Calculated properties

Q: What does PBEsol on rescaled r2SCAN geometries give for a self-supporting film (orientation (101), thickness 0.59 nm) of MoSi2 (space group #139) (6 atomic layers, both faces Si-terminated and cut 0.99 Å above the next Mo layer, with 7.4 N atoms/nm² adsorbed in an ordered layer on the top face, 300 K, current along [1-1-1]) (remark: not checked against measurements; partly reconstructed from the ideal cut; functionals differ widely on its moments)?
A: The ballistic conductance per width is 3.47 G₀/nm, the ballistic conductance per cross-sectional area is 0.455 ×10¹⁵ S/m², the ratio to the bulk's ballistic conductance per area is 2.92, the ratio to the bulk's conductivity (at the same constant relaxation time) is 1.49 and the ratio to the clean film's ballistic conductance (along the same crystal direction) is 0.767.

Q: What does DFT-r2SCAN give for a self-supporting film (orientation (112), thickness 1.09 nm) of NbP (space group #109) (10 atomic layers, unlike faces with the top one Nb-terminated, with 3.4 O atoms/nm² adsorbed in an ordered layer on the top face, 300 K, current along [11-1]) (remark: not checked against measurements)?
A: The ballistic conductance per width (Fermi level shifted by -0.2 eV) is 1.97 G₀/nm, the ballistic conductance per width (Fermi level shifted by -0.1 eV) is 2.20 G₀/nm, the ballistic conductance per width (Fermi level shifted by +0.1 eV) is 1.94 G₀/nm and the ballistic conductance per width (Fermi level shifted by +0.2 eV) is 2.63 G₀/nm.